crystal & symmetry & method & remark & highest optical phonon frequency at Γ [cm^-1] \\
\hline
Al2NiRu & #123 & SevenNet-0 (machine-learned potential) & without LO-TO splitting & 394 \\
PuSi3 & #221 & r2SCAN & not the ground state; doubtful; without LO-TO splitting & 275 \\
Sr2SiO4 & #139 & r2SCAN & without LO-TO splitting & 621 \\
C16Co2F24Se8 & #2 & rVV10 & without LO-TO splitting & 1499 \\
Lu3SiN & Cmcm & MACE-MPA-0 (machine-learned potential) & without LO-TO splitting & 429 \\
ZnMg2CdTe4 & #25 & PET-OMat-S (machine-learned potential) & without LO-TO splitting & 253 \\
AgCs3Ge4 & #59 & PBEsol & without LO-TO splitting & 267 \\
IrFe4Ti & #216 & PBEsol & without LO-TO splitting & 418 \\
Al5Ag3 & #8 & PBEsol & without LO-TO splitting & 341 \\
Ni5Ru & #38 & MACE-MPA-0 (machine-learned potential) & without LO-TO splitting & 258 \\
SnHgSeTe & #38 & rVV10 & without LO-TO splitting & 167 \\
CdLi2SiTe4 & I-42m & PBEsol & without LO-TO splitting & 380 \\
FeBi2TiO6 & #146 & PBEsol & without LO-TO splitting & 617 \\
InCdAsTe & #160 & SG4 & without LO-TO splitting & 204 \\
NaNbO2 & P-6m2 & MACE-MPA-0 (machine-learned potential) & without LO-TO splitting & 533 \\
RbAsF4 & #5 & SevenNet-l3i5 (machine-learned potential) & without LO-TO splitting & 562 \\
AgErLa2 & #139 & MACE-MPA-0 (machine-learned potential) & without LO-TO splitting & 97 \\
Ga2IrBa & #65 & SevenNet-0 (machine-learned potential) & without LO-TO splitting & 194 \\
In3As2Sb & P31m & PET-OMat-S+D3(BJ) (machine-learned potential) & without LO-TO splitting & 218 \\
Ag3VTe4 & P-43m & PBEsol & without LO-TO splitting & 256 \\
GaIn3Mn8Fe4 & #221 & MACE-MPA-0 (machine-learned potential) & without LO-TO splitting & 246 \\
Ta2WCo9 & R3m & EAM (force field) & without LO-TO splitting & 295 \\
FeCo2InN & P4/mmm & r2SCAN & doubtful; without LO-TO splitting & 592 \\
SnCd4Se5 & #166 & PET-OMat-S (machine-learned potential) & without LO-TO splitting & 157 \\